DFT results

## Y2TiVO6 in P21/c, #14
r²SCAN+U results
remark: without LO-TO splitting
top optical phonon: 654 cm⁻¹

## ZrTiN2 in R-3m, #166
r2SCAN results
remark: without LO-TO splitting
top optical phonon: 537 cm⁻¹

## Ca2CuAlO5 in Ima2, #46
r2SCAN results
remark: without LO-TO splitting
top optical phonon: 774 cm⁻¹

## SbSe2 in C2/m, #12
r²SCAN+rVV10 results
remark: without LO-TO splitting
top optical phonon: 264 cm⁻¹

## 6H-BaTcO3 in P63/mmc, #194
r2SCAN results
remark: without LO-TO splitting
top optical phonon: 740 cm⁻¹

## D022 niobium trialuminide
r2SCAN results
remark: without LO-TO splitting
top optical phonon: 366 cm⁻¹

## Tb(HCO2)3 (terbium triformate) in R3m, #160
r2SCAN results
remark: without LO-TO splitting
top optical phonon: 3065 cm⁻¹

## MnGaB in Cmmm, #65
r2SCAN results
remark: without LO-TO splitting
top optical phonon: 910 cm⁻¹

## NaSnN in P63mc
r²SCAN+rVV10 results
remark: without LO-TO splitting
top optical phonon: 543 cm⁻¹

## K3Co(CN)6 in P21/c
r2SCAN results
remark: without LO-TO splitting
top optical phonon: 2209 cm⁻¹

## cubic perovskite thallium manganese trichloride
r²SCAN+U+rVV10 results
remark: has imaginary modes; without LO-TO splitting
top optical phonon: 271 cm⁻¹

## C3H9F6N3O2V2 in P2221, #17
r²SCAN+U+rVV10 results
remark: has imaginary modes; without LO-TO splitting
top optical phonon: 3380 cm⁻¹